Computed values

[PBEsol+DMFT] layered perovskite VSr2O4, Mn(V) defect, 1 of 5 replaced: largest lasting moment of a d shell in the paramagnet = 2.912 μB, largest instantaneous moment of a d shell = 3.104 μB
[PBEsol+DMFT] TaNiO4 (I4_1md, #109): largest lasting moment of a d shell in the paramagnet = 0.932 μB, largest instantaneous moment of a d shell = 1.360 μB
[PBEsol+DMFT] CoCrGe (P6_3/mmc, #194): largest lasting moment of a d shell in the paramagnet = 2.208 μB, largest instantaneous moment of a d shell = 2.817 μB
[PBEsol+DMFT] iron indium selenide (I-42m, #121), Zn(Fe) defect, 1 of 5 replaced: largest lasting moment of a d shell in the paramagnet = 3.389 μB, largest instantaneous moment of a d shell = 3.455 μB
[PBEsol+DMFT] Au2Mn (Pnma, #62): largest lasting moment of a d shell in the paramagnet = 3.845 μB, largest instantaneous moment of a d shell = 3.932 μB
[PBEsol+DMFT] MoTa2N3 (P-62m, #189): largest lasting moment of a d shell in the paramagnet = 0.427 μB, largest instantaneous moment of a d shell = 1.791 μB
[PBEsol+DMFT] Mo3VS3Se5 (P3m1), Al substituting for Mo (site 1 of 3), 1 in 9: largest lasting moment of a d shell in the paramagnet = 0.573 μB, largest instantaneous moment of a d shell = 1.840 μB
[PBEsol+DMFT] FeRhPd (P4/nmm): largest lasting moment of a d shell in the paramagnet = 2.577 μB, largest instantaneous moment of a d shell = 2.825 μB
[PBEsol+DMFT] Ti2FeIn (P4/mmm): largest lasting moment of a d shell in the paramagnet = 0.252 μB, largest instantaneous moment of a d shell = 1.720 μB, mass enhancement of the quasiparticles = 1.255
[PBEsol+DMFT] MnWTa2 (Fm-3m, #225): largest lasting moment of a d shell in the paramagnet = 0.324 μB, largest instantaneous moment of a d shell = 1.997 μB
[PBEsol+DMFT] cesium nickel fluoride (R3m, #160), Co(Ni) defect (site 1 of 2), 1 of 6 replaced: largest lasting moment of a d shell in the paramagnet = 2.919 μB, largest instantaneous moment of a d shell = 2.932 μB
[PBEsol+DMFT] wolframite-type FeVO4 (P2/c) (remark: not the ground state): largest lasting moment of a d shell in the paramagnet = 4.563 μB, largest instantaneous moment of a d shell = 4.610 μB
[PBEsol+DMFT] AlZnFe2 (I-4m2, #119), (100) slab, 7.2 Å thin film: largest lasting moment of a d shell in the paramagnet = 2.321 μB, largest instantaneous moment of a d shell = 2.575 μB
[PBEsol+DMFT] CoTi (Pnma, #62), (100) slab, 5.2 Å thin film: largest lasting moment of a d shell in the paramagnet = 0.192 μB, largest instantaneous moment of a d shell = 1.670 μB, mass enhancement of the quasiparticles = 1.294
[PBEsol+DMFT] LaScNi2Ga2 (P-3m1): largest lasting moment of a d shell in the paramagnet = 0.059 μB, largest instantaneous moment of a d shell = 1.027 μB, mass enhancement of the quasiparticles = 1.119
[PBEsol+DMFT] CoWZrSi2 (I-4m2, #119), neutral V(Co) defect, periodic cell with 25 atoms: largest lasting moment of a d shell in the paramagnet = 0.544 μB, largest instantaneous moment of a d shell = 1.507 μB